Al-doped Σ9 (114)[1-10] symmetric tilt grain boundary of fcc Ir, Ir substitutional site, 3.4 Å off the boundary plane, 1 solute/1.25 nm² / DFT-r2SCAN (remark: this method missed its lab check) / E_seg relative to a substitutional site in bulk Ir (negative if bound): -0.22 eV